Simulation summary

Q: What does PBE+D3(BJ) give for ordered AgCl0.25I0.75 (P3m1) (+2% [11-20] uniaxial strain)?
A: The unit cell dimension a is 4.378 Å, the unit-cell parameter c is 13.95 Å, the ρ_calc is 5.979 g/cm3, the average nearest-neighbor distance ⟨dNN⟩ is 2.780 Å, the shortest Cl–neighbor distance in the first coordination shell is 2.630 Å and the distance from Cl to its farthest first-shell neighbor is 2.705 Å.